revPBE+D3(BJ) gives rhombohedral sodium lithium bismuth oxide (NaLi6BiO6) (R-3m, rhombohedral) a hole mass (harmonic mean over directions) of 1.749 m_e.
DFT-PBE predicts that zinc-blende AlP (cell parameters taken from GaP) has a hole mass (harmonic mean over directions) of 0.348 m_e.
r2SCAN+D3(BJ) gives monoclinic zirconium fluoride (ZrF4) (P2/c, monoclinic) (remark: doubtful) a hole mass (harmonic mean over directions) of 2.858 m_e.
r2SCAN+D3(BJ) predicts that Ga2AlPAs2 (I-4m2) (-1.2% biaxial strain in the (100) plane) has a hole mass (harmonic mean over directions) of 0.236 m_e, an energy relative to the unstrained cell of 3.586 meV/atom and a mean in-plane stress, positive in tension of -2.178 GPa.